Boltzmann equation in PET-MAD, on a structure that the potential relaxed and DFT didn't gives cubic B1 Hf4 N3 [Pm$\bar{3}$m] (temperature: 300) (remark: without scattering by electrons; metallic, and in good metals electrons carry most of the heat; the lattice part leaves out scattering by electrons, so may be too high) a BTE-calculated LTC along the b axis at room temperature using a machine-learning force field (MLFF) of 29.45 W/(m K) and a lattice contribution to the c-axis thermal conductivity at room temperature from Boltzmann transport theory with a machine learning potential (MLP) of 29.45 W/(m K).